{"compound": "Heusler NbNi₂Ga", "space_group": "Fm3̄m", "method": "PBEsol+DMFT", "largest lasting magnetic moment of any d shell in the paramagnetic regime [μB]": 0.068, "maximum instantaneous local moment of a d shell [μB]": 1.718, "quasiparticle mass enhancement": 1.275}
{"compound": "HfZrTiSe₆", "space_group": "Cm", "method": "DFT-LDA", "D(E) averaged from about 0.4 eV below to about 0.4 eV above EF [states/eV per atom]": 0.253}
{"compound": "γ′-NbCo₃", "method": "MACE-MPA-0 (machine-learned potential)", "formation energy from the elements [eV per atom]": -0.15, "measured": "NbCo3 (phase not stated): formation enthalpy = -14.1 kcal/mol (298 K)"}
{"compound": "Ba₂SeS₂", "space_group": "C2/m", "method": "PET-MAD-S 1.6 (machine-learned potential)", "formation energy from the elements [eV per atom]": -1.94}
{"compound": "Mg₄PdGa", "space_group": "I422", "method": "PET-OMat-S (machine-learned potential)", "remark": "without LO-TO splitting", "highest optical phonon frequency at Γ [cm⁻¹]": 259}
{"compound": "SrLaAu₂P₂", "space_group": "P3̄m1", "method": "DFT (PBEsol)", "room-temperature resistivity [μΩ cm]": 74.1}
{"compound": "BaSrHgP₂", "space_group": "Cmc2₁", "method": "PBEsol+D3(BJ)", "formation energy from the elements [eV per atom]": -1.08}
{"compound": "MgGa2Se3Te", "space_group": "P1", "method": "SevenNet-0+D3(BJ) (machine-learned potential)", "formation energy from the elements [eV per atom]": -0.71}